Simulation summary

* an isolated pair of neutral Zr and In atoms, lowest electronic state found, head-on collision, by centre-of-mass energy: scalar-relativistic MP2 (remark: not checked against measurements; less sure, as one determinant describes the pair poorly) apsis of the collision at 10 eV 1.785 angstrom
* Ga + Sn system (two neutral atoms in free space), b = 0 trajectory on the lowest electronic state found, as a function of relative translational energy: scalar-relativistic PBE0 (remark: not checked against measurements) apsis of the collision at 1000 eV 0.638 angstrom, apsis of the collision at 3000 eV 0.4589 angstrom
* C + Mn system (two neutral atoms in free space), b = 0 trajectory on the lowest electronic state found, as a function of relative translational energy: scalar-relativistic ωB97M-V (remark: not checked against measurements) apsis of the collision at 1 eV 1.236 angstrom, apsis of the collision at 3 eV 1.175 angstrom, apsis of the collision at 10 eV 1.050 angstrom, apsis of the collision at 30 eV 0.891 angstrom, apsis of the collision at 100 eV 0.699 angstrom, apsis of the collision at 300 eV 0.521 angstrom
* O + Ag system (two neutral atoms in free space), b = 0 trajectory on the lowest electronic state found, as a function of relative translational energy: scalar-relativistic CCSD(T) (remark: not checked against measurements) apsis of the collision at 1 eV 1.546 angstrom, apsis of the collision at 3 eV 1.460 angstrom, apsis of the collision at 10 eV 1.298 angstrom, apsis of the collision at 30 eV 1.103 angstrom, apsis of the collision at 100 eV 0.862 angstrom, apsis of the collision at 300 eV 0.655 angstrom
* Fe + I system (two neutral atoms in free space), b = 0 trajectory on the lowest electronic state found, as a function of relative translational energy: scalar-relativistic ωB97M-V (remark: not checked against measurements) apsis of the collision at 1 eV 1.877 angstrom, apsis of the collision at 3 eV 1.789 angstrom, apsis of the collision at 10 eV 1.611 angstrom, apsis of the collision at 30 eV 1.388 angstrom, apsis of the collision at 100 eV 1.110 angstrom, apsis of the collision at 300 eV 0.867 angstrom
* Mg + Fe system (two neutral atoms in free space), b = 0 trajectory on the lowest electronic state found, as a function of relative translational energy: scalar-relativistic CCSD(T) (remark: not checked against measurements) apsis of the collision at 1 eV 2.100 angstrom, apsis of the collision at 3 eV 1.785 angstrom, apsis of the collision at 10 eV 1.436 angstrom, apsis of the collision at 100 eV 0.880 angstrom, apsis of the collision at 300 eV 0.639 angstrom, apsis of the collision at 1000 eV 0.4265 angstrom
* an isolated pair of neutral N and Kr atoms, lowest electronic state found, head-on collision, by centre-of-mass energy: scalar-relativistic Hartree-Fock (remark: not checked against measurements) apsis of the collision at 1000 eV 0.4047 angstrom, apsis of the collision at 3000 eV 0.2566 angstrom
* an isolated pair of neutral Cl atoms, lowest electronic state found, head-on collision, by centre-of-mass energy: scalar-relativistic PBE0 (remark: not checked against measurements) apsis of the collision at 1000 eV 0.4397 angstrom, apsis of the collision at 3000 eV 0.2782 angstrom
* K + Ta system (two neutral atoms in free space), b = 0 trajectory on the lowest electronic state found, as a function of relative translational energy: scalar-relativistic CCSD(T) (remark: not checked against measurements; lacks spin-orbit coupling, which matters here) apsis of the collision at 10 eV 1.680 angstrom, apsis of the collision at 30 eV 1.394 angstrom, apsis of the collision at 100 eV 1.088 angstrom
* H + Pd system (two neutral atoms in free space), b = 0 trajectory on the lowest electronic state found, as a function of relative translational energy: scalar-relativistic ωB97M-V (remark: not checked against measurements) apsis of the collision at 1 eV 1.097 angstrom, apsis of the collision at 3 eV 1.022 angstrom, apsis of the collision at 10 eV 0.876 angstrom, apsis of the collision at 30 eV 0.702 angstrom, apsis of the collision at 100 eV 0.508 angstrom, apsis of the collision at 300 eV 0.3448 angstrom
* Be + Cr system (two neutral atoms in free space), b = 0 trajectory on the lowest electronic state found, as a function of relative translational energy: scalar-relativistic PBE0 (remark: not checked against measurements) apsis of the collision at 1 eV 1.756 angstrom, apsis of the collision at 3 eV 1.542 angstrom, apsis of the collision at 10 eV 1.176 angstrom, apsis of the collision at 30 eV 0.899 angstrom, apsis of the collision at 100 eV 0.668 angstrom, apsis of the collision at 300 eV 0.4617 angstrom
* Cs + Hf system (two neutral atoms in free space), b = 0 trajectory on the lowest electronic state found, as a function of relative translational energy: scalar-relativistic CCSD(T) (remark: not checked against measurements; lacks spin-orbit coupling, which matters here) apsis of the collision at 1 eV 2.545 angstrom, apsis of the collision at 10 eV 1.930 angstrom, apsis of the collision at 30 eV 1.624 angstrom, apsis of the collision at 100 eV 1.293 angstrom
* an isolated pair of neutral F and Lu atoms, lowest electronic state found, head-on collision, by centre-of-mass energy: scalar-relativistic Hartree-Fock (remark: not checked against measurements) apsis of the collision at 1000 eV 0.4881 angstrom, apsis of the collision at 3000 eV 0.334 angstrom
* an isolated pair of neutral Fe and Cu atoms, lowest electronic state found, head-on collision, by centre-of-mass energy: scalar-relativistic MP2 (remark: not checked against measurements) apsis of the collision at 1 eV 1.751 angstrom, apsis of the collision at 3 eV 1.640 angstrom, apsis of the collision at 10 eV 1.434 angstrom, apsis of the collision at 30 eV 1.194 angstrom, apsis of the collision at 300 eV 0.727 angstrom, apsis of the collision at 1000 eV 0.525 angstrom
* an isolated pair of neutral Ni and Kr atoms, lowest electronic state found, head-on collision, by centre-of-mass energy: scalar-relativistic Hartree-Fock (remark: not checked against measurements) apsis of the collision at 1 eV 2.579 angstrom, apsis of the collision at 3 eV 2.076 angstrom, apsis of the collision at 10 eV 1.631 angstrom, apsis of the collision at 30 eV 1.314 angstrom, apsis of the collision at 100 eV 1.019 angstrom, apsis of the collision at 300 eV 0.802 angstrom
* Ru + Tl system (two neutral atoms in free space), b = 0 trajectory on the lowest electronic state found, as a function of relative translational energy: scalar-relativistic Hartree-Fock (remark: not checked against measurements; lacks spin-orbit coupling, which matters here) apsis of the collision at 1 eV 2.354 angstrom, apsis of the collision at 3 eV 2.139 angstrom, apsis of the collision at 10 eV 1.850 angstrom, apsis of the collision at 30 eV 1.576 angstrom, apsis of the collision at 100 eV 1.260 angstrom
* Sr + Y system (two neutral atoms in free space), b = 0 trajectory on the lowest electronic state found, as a function of relative translational energy: scalar-relativistic Hartree-Fock (remark: not checked against measurements) apsis of the collision at 1 eV 2.690 angstrom, apsis of the collision at 3 eV 2.342 angstrom, apsis of the collision at 10 eV 1.911 angstrom, apsis of the collision at 30 eV 1.557 angstrom, apsis of the collision at 100 eV 1.205 angstrom, apsis of the collision at 300 eV 0.913 angstrom
* an isolated pair of neutral Fe and Ge atoms, lowest electronic state found, head-on collision, by centre-of-mass energy: scalar-relativistic r2SCAN (remark: not checked against measurements) apsis of the collision at 1 eV 1.697 angstrom, apsis of the collision at 3 eV 1.614 angstrom, apsis of the collision at 10 eV 1.444 angstrom, apsis of the collision at 30 eV 1.239 angstrom, apsis of the collision at 100 eV 0.993 angstrom, apsis of the collision at 300 eV 0.770 angstrom
* an isolated pair of neutral Zr and Ag atoms, lowest electronic state found, head-on collision, by centre-of-mass energy: scalar-relativistic CCSD(T) (remark: not checked against measurements) apsis of the collision at 1000 eV 0.686 angstrom, apsis of the collision at 3000 eV 0.4845 angstrom
* Pd + Os system (two neutral atoms in free space), b = 0 trajectory on the lowest electronic state found, as a function of relative translational energy: scalar-relativistic LDA (remark: not checked against measurements) apsis of the collision at 300 eV 0.959 angstrom, apsis of the collision at 1000 eV 0.731 angstrom, apsis of the collision at 3000 eV 0.538 angstrom
* Cr + Ga system (two neutral atoms in free space), b = 0 trajectory on the lowest electronic state found, as a function of relative translational energy: scalar-relativistic PBE0 (remark: not checked against measurements) apsis of the collision at 1000 eV 0.530 angstrom, apsis of the collision at 3000 eV 0.374 angstrom
* an isolated pair of neutral Fe and Cs atoms, lowest electronic state found, head-on collision, by centre-of-mass energy: scalar-relativistic r2SCAN (remark: not checked against measurements) apsis of the collision at 1000 eV 0.624 angstrom, apsis of the collision at 3000 eV 0.4483 angstrom
* an isolated pair of neutral Rb and Zr atoms, lowest electronic state found, head-on collision, by centre-of-mass energy: scalar-relativistic PBE0 (remark: not checked against measurements) apsis of the collision at 1000 eV 0.639 angstrom, apsis of the collision at 3000 eV 0.4585 angstrom
* Na + Ta system (two neutral atoms in free space), b = 0 trajectory on the lowest electronic state found, as a function of relative translational energy: scalar-relativistic r2SCAN (remark: not checked against measurements; lacks spin-orbit coupling, which matters here) apsis of the collision at 1 eV 2.132 angstrom, apsis of the collision at 3 eV 1.885 angstrom, apsis of the collision at 10 eV 1.548 angstrom, apsis of the collision at 30 eV 1.275 angstrom, apsis of the collision at 100 eV 0.981 angstrom
* an isolated pair of neutral Ga and Y atoms, lowest electronic state found, head-on collision, by centre-of-mass energy: scalar-relativistic ωB97M-V (remark: not checked against measurements) apsis of the collision at 1 eV 2.149 angstrom, apsis of the collision at 3 eV 1.947 angstrom, apsis of the collision at 10 eV 1.658 angstrom, apsis of the collision at 30 eV 1.378 angstrom, apsis of the collision at 100 eV 1.081 angstrom, apsis of the collision at 300 eV 0.830 angstrom
* an isolated pair of neutral Re and Pb atoms, lowest electronic state found, head-on collision, by centre-of-mass energy: scalar-relativistic CCSD(T) (remark: not checked against measurements) apsis of the collision at 300 eV 1.041 angstrom
* Kr + Re system (two neutral atoms in free space), b = 0 trajectory on the lowest electronic state found, as a function of relative translational energy: scalar-relativistic CCSD(T) (remark: not checked against measurements; lacks spin-orbit coupling, which matters here) apsis of the collision at 1 eV 2.559 angstrom, apsis of the collision at 3 eV 2.153 angstrom, apsis of the collision at 10 eV 1.790 angstrom, apsis of the collision at 30 eV 1.489 angstrom, apsis of the collision at 100 eV 1.188 angstrom
* Ni + Ag system (two neutral atoms in free space), b = 0 trajectory on the lowest electronic state found, as a function of relative translational energy: scalar-relativistic ωB97M-V (remark: not checked against measurements) apsis of the collision at 1000 eV 0.610 angstrom, apsis of the collision at 3000 eV 0.4389 angstrom
* O + Mo system (two neutral atoms in free space), b = 0 trajectory on the lowest electronic state found, as a function of relative translational energy: scalar-relativistic CCSD(T) (remark: not checked against measurements) apsis of the collision at 1000 eV 0.4371 angstrom
* an isolated pair of neutral Rh and Pd atoms, lowest electronic state found, head-on collision, by centre-of-mass energy: scalar-relativistic r2SCAN (remark: not checked against measurements) apsis of the collision at 1000 eV 0.695 angstrom, apsis of the collision at 3000 eV 0.4979 angstrom
* an isolated pair of neutral C and Ar atoms, lowest electronic state found, head-on collision, by centre-of-mass energy: scalar-relativistic CCSD(T) (remark: not checked against measurements) apsis of the collision at 1000 eV 0.3135 angstrom, apsis of the collision at 3000 eV 0.1839 angstrom
* an isolated pair of neutral Cr and Se atoms, lowest electronic state found, head-on collision, by centre-of-mass energy: scalar-relativistic CCSD(T) (remark: not checked against measurements) apsis of the collision at 1 eV 1.731 angstrom, apsis of the collision at 3 eV 1.653 angstrom, apsis of the collision at 10 eV 1.490 angstrom, apsis of the collision at 30 eV 1.281 angstrom, apsis of the collision at 100 eV 1.020 angstrom, apsis of the collision at 300 eV 0.787 angstrom